Simulation summary

Ti3F6Br5Cl (space group C2) / PW91 (remark: doubtful: it includes the strain energy of another functional's geometry) / ΔH_mix relative to TiF2Cl2 (Cmmm) and TiF2Br2 (Cmmm) -0.021 meV per atom